DFT results

1. aqueous conversion of [Co(C6H18N4)(H2O)2]²⁺ (octahedral, quartet, ligand bound by 4 amine N) to [Co(C6H18N4)(H2O)]²⁺ (square pyramidal, doublet, ligand bound by 4 amine N), balanced by liquid water; ligand, in any protonation state: triethylenetetramine: PBE0-D3(BJ)/SMD//B3LYP-D4 with no outer waters (remark: not checked against measurements) standard Gibbs energy change at 25 °C 22.2 kJ/mol
2. amorphous phase of Hf₂Si₂O₅N₂, one He atom, at one cell's bottleneck, in a ring of 3 Hf, 2 Si, 2 N and 3 O atoms, centred 1.93 Å from the nearest atom of the undisturbed glass, closest contact He to O 2.08 Å: r2SCAN+rVV10 (remark: a learned potential made the glass) length of the hop over the barrier 3.9 Å, largest net move of an atom of the glass in the hop over the barrier 0.1 Å, barrier of that single hop from its shallower side (at coarser settings) 0.68 eV, barrier of that single hop from its deeper side (at coarser settings) 0.71 eV
3. bare Cu(111), adsorbed product of the step Pt(MeCp)Me3 → Pt(MeCp)Me2* + Me*, coverage 1.14 per nm²: r2SCAN on r2SCAN+rVV10 geometries (remark: the product may have lower forms) work function with the adsorbate 3.42 eV
4. OH-terminated a-InGaZnO₄, reconstructed, then dosed with HF at 6.9 nm⁻², recoil ejection of GaF2 from the surface, T = 0 K, supercell area 1.16 nm², outward normal recoil of the whole GaF₂ species, with its Ga atom 1.08 Å deeper than the topmost atom and 2 Ga–O bonds to the surface: HSE06 on r2SCAN geometries (remark: not checked against measurements; a learned potential made the glass) frozen-atom removal energy (to take neutral GaF2 far away with every atom frozen) 7.03 eV